{"compound": "Al2YbSi2", "space_group": "P-3m1, #164", "system": "(11-20) slab, slab thickness = 8.3 Å", "method": "r²SCAN", "remark": "4f levels left out", "electron affinity [eV]": 3.6}
{"compound": "ordered YCuGe0.5Sn0.5", "space_group": "P3m1, #156", "system": "neutral vacant Cu site (7-fold site), 24-atom supercell, referenced to the pure elements", "method": "SevenNet-l3i5 (machine-learned potential)", "formation energy [eV]": 0.7}
{"compound": "AuPdV", "space_group": "I4mm, #107", "system": "(110) slab, slab thickness = 9.7 Å", "method": "GGA-PBEsol", "mean distance to the nearest neighbour [Å]": 2.594, "distance between the film's outermost nuclei [Å]": 7.990, "shortest distance between two atoms [Å]": 2.455}
{"compound": "Mg3HgTe4", "space_group": "P-43m", "method": "PBE0", "calculated band gap [eV]": 2.6}
{"compound": "Ta2Ti8C5", "space_group": "P-1, #2", "system": "Mo incorporated on the Ti sublattice (site 2 of 4), 1-in-16 replacement", "method": "GGA-PBEsol", "density of states within about 0.4 eV of the Fermi level [states/eV per atom]": 0.653}
{"compound": "ScCa2SbO6", "space_group": "P21/c, #14", "system": "As incorporated on the Sb sublattice, 1-in-4 replacement", "method": "r²SCAN", "substitution energy [eV]": 1.1}
{"compound": "Y6CSe5", "space_group": "C2/m, #12", "system": "(010) slab, slab thickness = 5.9 Å", "method": "DFT-LDA", "remark": "doubtful: it includes the strain energy of another functional's geometry", "surface energy [J/m2]": 1.1}
{"compound": "AlPd2Zr2Sb", "space_group": "I-42d, #122", "system": "(110) slab, slab thickness = 6.6 Å", "method": "r²SCAN", "work function [eV]": 3.9}
{"compound": "Co3NiSiGe", "space_group": "Pmn21", "method": "r²SCAN", "remark": "doubtful", "shear modulus (Hill average) [GPa]": 91.22, "Young's modulus (Hill average) [GPa]": 238.0, "Poisson's ratio (Hill average)": 0.304, "longitudinal speed of sound in a polycrystal [km/s]": 6.191, "transverse speed of sound in a polycrystal [km/s]": 3.283, "elastic Debye temperature [K]": 491.3}
{"compound": "AlGa5Co6", "space_group": "Cmmm, #65", "method": "HSE", "calculated band gap [eV]": 0.0}
{"compound": "Co8Rh", "space_group": "I4/mmm, #139", "system": "neutral vacant Co site (next to 11 Co and 1 Rh), 27-atom host supercell", "method": "GGA-PBEsol", "mean outward shift of the defect site's first shell of neighbours [Å]": -0.004, "largest shift of a host atom [Å]": 0.108}
{"compound": "GaMn2B2", "space_group": "Cmmm, #65", "method": "GGA-PBEsol", "net magnetic moment [μB/atom]": 0.1}
{"compound": "ordered Mg1.5Zn0.5ScAu", "space_group": "P-4m2, #115", "system": "neutral Au on the Sc site, 32-atom supercell, referenced to the pure elements", "method": "r²SCAN", "formation energy [eV]": 0.9}
{"compound": "BaPbI", "system": "neutral Pb vacancy in a sheet, 24-atom cell", "method": "GGA-PBEsol", "remark": "doubtful", "work function [eV]": 4.8}
{"compound": "SnPtS2Te2", "space_group": "Pm", "system": "neutral S interstitial, 24-atom cell, from the pure elements", "method": "HSE06+D3(BJ)", "remark": "doubtful: it includes the strain energy of another functional's geometry", "formation energy [eV]": 0.4}
{"compound": "CaSrNI", "space_group": "R-3m, #166", "system": "(11-20) slab, slab thickness = 3.9 Å", "method": "r²SCAN", "ionization energy [eV]": 3.1}
{"compound": "BaUTe4", "space_group": "C2/m", "system": "(110) surface, 11.1 Å film", "method": "PBEsol+D3(BJ)-ATM", "work function [eV]": 4.4}
{"compound": "WTaS2Se2", "system": "neutral vacant S site (next to 2 Ta and 1 W) in a sheet, 36-atom host supercell", "method": "DFT-LDA", "remark": "doubtful: the average over energy may be far from the value at the Fermi level itself, and can even change the other way", "density of states within about 0.4 eV of the Fermi level [states/eV per atom]": 0.408}
{"compound": "Ru2Al3", "space_group": "I4/mmm", "system": "Li substituting for Al (next to 6 Al and 8 Ru), 1 in 15", "method": "r²SCAN", "substitution energy [eV]": 2.3}
{"compound": "ordered In0.25Al0.75As0.75Sb0.25", "space_group": "Cm, #8", "system": "(010) slab, slab thickness = 4.2 Å", "method": "GGA-PBEsol", "surface energy [J/m2]": 0.6}
{"compound": "IrCo4Ag3", "space_group": "P3m1", "method": "r²SCAN+rVV10", "remark": "doubtful: it includes the strain energy of another functional's geometry", "formation energy [eV/atom]": 0.2}
{"compound": "Al3CuMg3Ge2", "space_group": "P-62m, #189", "system": "(10-10) slab, slab thickness = 17.4 Å", "method": "GGA-PBEsol", "surface energy [J/m2]": 0.9}
{"compound": "KRbAg2O4", "space_group": "Amm2", "method": "r²SCAN", "mean distance from K to its 6 nearest neighbours [Å]": 2.830}
{"compound": "Ga4Pd3Y", "space_group": "P4/mmm, #123", "system": "Zn incorporated on the Ga sublattice, 1-in-16 replacement", "method": "GGA-PBEsol", "substitution energy [eV]": 0.4}
{"compound": "Cu3Ge", "space_group": "P63/mmc, #194", "system": "(10-10) slab, slab thickness = 13.6 Å", "method": "HSE12s", "density of states within about 0.2 eV of the Fermi level [states/eV per atom]": 0.254}
{"compound": "ordered HfS1.25Te0.75", "space_group": "Pm, #6", "system": "neutral vacant S site (site 1 of 5), 24-atom supercell, referenced to the pure elements", "method": "rVV10", "formation energy [eV]": 4.3}
{"compound": "W5Mo4", "space_group": "I4/mmm", "method": "HSEsol", "calculated band gap [eV]": 0.0}
{"compound": "Ni2PdCo3", "space_group": "P4/mmm, #123", "system": "(101) slab, slab thickness = 4.9 Å", "method": "HSE", "density of states within about 0.2 eV of the Fermi level [states/eV per atom]": 0.241, "spin polarisation near the Fermi level [%]": -9.03, "largest spin moment on one atom [μB]": 2.244}
{"compound": "La3P2S", "space_group": "P-3m1, #164", "system": "(11-20) slab, slab thickness = 4.2 Å", "method": "r²SCAN", "density of states within about 0.2 eV of the Fermi level [states/eV per atom]": 0.390}
{"compound": "Mn5Nb4Zr", "space_group": "P4/mmm, #123", "system": "(110) slab, slab thickness = 4.3 Å", "method": "HSE", "remark": "doubtful: it includes the strain energy of another functional's geometry", "surface energy [J/m2]": 1.5}
{"compound": "TaNb3AsP3", "space_group": "Cm", "method": "vdW-DF3-opt1", "density of states within about 0.4 eV of the Fermi level [states/eV per atom]": 0.256}
{"compound": "Cd2ZnS2Te", "space_group": "P3m1", "system": "(11-20) surface, 8.3 Å film", "method": "PET-OMAD-S+D3(BJ) (machine-learned potential)", "surface energy [J/m2]": 0.4}